Task: estimate the rev-vdW-DF2 result for an AbA/BcB/CaC/AbA/BcB/AbA-stacked 6-layer WS2 (anion positions in capital letters, lowest atomic plane first) (remark: not checked against measurements; this method probably binds layers somewhat too strongly).
Answer: interlayer binding energy (per interface) 22.58 meV/Å²